Computed values

Formula  System  experiment  Functional  Remark  Result
Ce(001) deposited on ScB2(10−11) (aluminium diboride type)  -  -  r²SCAN+rVV10  -  interfacial work of separation 2.68 J m⁻²; work of adhesion Wad (at most 2γ_metal) 2.68 J m⁻²; Young–Dupré contact angle 34 °; interface distance d_int 2.24 angstrom
GdSi/Si(110), with segregated Zn  -  -  r²SCAN with HSE06 band edges  this method failed its lab check; 4f levels left out  n-SBH 0.37 eV; p-SBH 0.75 eV
hexagonal TaS2(0001) on top of rhombohedral LaCuO2(01-12)  -  -  r²SCAN+rVV10 with HSE06 band edges  this method failed a lab check: a barrier's change between two metals on one substrate  n-SBH 2.93 eV; p-SBH 0.88 eV
cubic PrH2(110)/orthorhombic Sr2Sn(100) junction  -  -  r²SCAN+rVV10  -  shortest distance across the interface 2.40 angstrom; interfacial dipole energy -0.22 eV
B in place of Si at the interface of SiO2 on Si(111), abrupt model  0.49×10¹⁴ per cm²  -  r2SCAN  an idealized interface; this method failed its lab check  solute segregation energy ΔE_seg referenced to a bulk-like site in Si -0.40 eV
hexagonal PtSb(10-10) on top of orthorhombic Al2TiO5(011)  -  -  r²SCAN+rVV10 with HSE06 band edges  this method failed a lab check: a barrier's change between two metals on one substrate  n-SBH 1.80 eV; p-SBH 2.93 eV
cubic CdF2(110) deposited on rhombohedral ZnSnF6(01-12)  -  -  r²SCAN+rVV10 with HSE06 band edges  -  VBO (CdF2 relative to ZnSnF6) 3.35 eV; CBO (CdF2 relative to ZnSnF6) 2.25 eV
MoB on InAlP2(001)  -  -  r2SCAN  -  γ_int 1.66 J m⁻²
Ag(001) deposited on Pb-terminated PbTiO3(100) (tetragonal perovskite type)  -  -  r²SCAN+rVV10  this method failed a lab check: a work of adhesion's change between two substrates  interfacial work of separation 0.70 J m⁻²; work of adhesion Wad (at most 2γ_metal) 0.70 J m⁻²; Young–Dupré contact angle 117 °
hexagonal VP(10-10)/β-Li3Sb(110) junction  -  -  r²SCAN+rVV10  this method failed a lab check: work of separation  interfacial work of separation 1.06 J m⁻²
substitutional Bi on the Si site at the TiSi(101)/Si(001) interface  1.69×10¹⁴/cm²  -  HSE06  a nearly equal site gives another shift; an idealized interface; the same calculation in r2SCAN failed its lab check  solute segregation energy ΔE_seg referenced to a bulk-like site in Si -0.82 eV; impurity segregation energy (interface minus bulk TiSi) -2.14 eV; transfer energy from bulk Si to bulk TiSi 1.32 eV; ΔSBH for electrons (doped − undoped) -0.35 eV
Ge/AlAs on AlAs(110)  -  the interface of Ge with AlAs: valence band offset 0.95 eV (Ge's edge is the higher)  HSE06 with spin–orbit coupling  -  VBO (Ge relative to AlAs) 1.275 eV; calculated band gap of Ge 0.670 eV; calculated band gap of AlAs 1.992 eV